DFT results

- Ba3MgLa3Se8 (R-3m), neutral Se vacancy (6-fold site), 30-atom cell, from the pure elements: r2SCAN meta-GGA formation energy E_f 5.26 eV
- Ba2GeTe5 (Cm), v_{Ba}^{0}, 32 atoms per supercell, pure elements as reference: GGA-PBEsol formation energy E_f 4.64 eV
- Ti8ZnSb2 (P-1), neutral Ti vacancy (site 3 of 4), 33-atom cell, from the pure elements: PET-OMAD-S (machine-learned potential) formation energy E_f 1.62 eV
- TiNi5Si (P4/mmm), Ni_{Ti}^{0}, 28 atoms per supercell, pure elements as reference: GGA-PBEsol formation energy E_f 2.31 eV
- HfZrBi (I4mm), Zr_{Bi}^{0}, 27 atoms per supercell, pure elements as reference: HSE06 hybrid DFT (remark: doubtful: it includes the strain energy of another functional's geometry) formation energy E_f 1.46 eV
- Cd5HgS3Se3 (P3m1), neutral Cd interstitial, 36-atom cell, from the pure elements: GGA-PBEsol formation energy E_f 0.93 eV
- Zr6NO (R-3), v_{O}^{0}, 32 atoms per supercell, pure elements as reference: r²SCAN+rVV10 formation energy E_f 6.30 eV
- MnAgAl2 (P4/mmm), neutral Mn-on-Ag antisite, 32-atom cell, from the pure elements: vdW-DF2 (remark: doubtful: it includes the strain energy of another functional's geometry) formation energy E_f -0.32 eV
- W3Rh5 (Amm2), v_{W}^{0} (site 2 of 3), W-rich limit, 32-atom supercell: GGA-PBEsol formation energy E_f 2.27 eV
- Hf2Pt9Bi (P4/mmm), Pt_{Hf}^{0}, 24 atoms per supercell, pure elements as reference: r2SCAN meta-GGA formation energy E_f 4.45 eV
- RbCu2Br3 (Cmcm), Cu_{i}^{0}, 24 atoms per supercell, pure elements as reference: DFT-LDA (remark: doubtful: it includes the strain energy of another functional's geometry) formation energy E_f 2.10 eV
- MoVS3Se (Pmm2), neutral Se-on-S antisite (site 3 of 3), 24-atom cell, from the pure elements: HSE06+D3(BJ) (remark: doubtful: it includes the strain energy of another functional's geometry) formation energy E_f 0.39 eV
- Zr2Pd9Ge (P4/mmm), Zr_{Pd}^{0} (site 4 of 4), 24 atoms per supercell, pure elements as reference: r²SCAN+SOC (remark: doubtful: it includes the strain energy of another functional's geometry) formation energy E_f 0.33 eV
- Hf3C2Sb (P63/mmc), neutral Hf vacancy (3-fold site), 48-atom cell, from the pure elements: r²SCAN+D3(BJ)+SOC (remark: doubtful: it includes the strain energy of another functional's geometry) formation energy E_f 4.13 eV
- Y2PbTe4 (P-1), v_{Te}^{0} (5-fold site), 35 atoms per supercell, pure elements as reference: DFT-LDA (remark: doubtful: it includes the strain energy of another functional's geometry) formation energy E_f 2.99 eV
- CaAg8Zn4 (C2/m), Ca_{i}^{0}, 26 atoms per supercell, pure elements as reference: optPBE-vdW (remark: doubtful: it includes the strain energy of another functional's geometry) formation energy E_f 2.37 eV
- Zr2FeSi2 (C2/m), v_{Fe}^{0}, 30 atoms per supercell, pure elements as reference: r²SCAN+rVV10 formation energy E_f 1.28 eV
- AlB2P2As (P21), neutral As-on-P antisite (next to 4 B), 48-atom cell, from the pure elements: GGA-PBEsol formation energy E_f 0.47 eV
- Fr2NaTlCl6 (Fm-3m), neutral Na-on-Tl antisite, 40-atom cell, from the pure elements: r²SCAN-L (remark: doubtful: it includes the strain energy of another functional's geometry) formation energy E_f 1.46 eV
- La2PbI2 (P-3m1), v_{I}^{0}, 35 atoms per supercell, pure elements as reference: HSE06+D3(BJ) (remark: doubtful: it includes the strain energy of another functional's geometry) formation energy E_f 4.08 eV
- Rb2TaSCl5 (I4mm), v_{Rb}^{0}, 36 atoms per supercell, pure elements as reference: r²SCAN+rVV10 formation energy E_f 5.49 eV
- Nb2FePtSn2 (I-42d), v_{Nb}^{0}, 24 atoms per supercell, pure elements as reference: r2SCAN meta-GGA formation energy E_f 2.44 eV
- Mg3Y3IrCuZn (P3), O_{i}^{0}, 27 atoms per supercell, pure elements as reference: r2SCAN meta-GGA formation energy E_f -4.65 eV
- NiN2S2 (C2/m), v_{Ni}^{0}, 35 atoms per supercell, pure elements as reference: rVV10 formation energy E_f 2.53 eV